Simulation summary

Ag7Al (space group Fm-3m) | r²SCAN | density 9.561 g/cm³ | mean distance to the nearest neighbour 2.885 Å | lattice constant a 8.160 Å | mean distance from the Ag site to its 12 nearest neighbours 2.885 Å
Pt7LuCa2P3 (space group #119) | PBEsol | elastic constant C33 254.1 GPa | elastic constant C44 59.27 GPa | Poisson's ratio (Hill average) 0.341 | longitudinal speed of sound in a polycrystal 4.339 km/s | transverse speed of sound in a polycrystal 2.133 km/s | elastic Debye temperature 277.2 K